When intermetallic CaScGa (P4/nmm) is calculated with DFT-PBEsol, the lowest zone-center optical phonon frequency (negative if imaginary) is 105.1 cm^-1.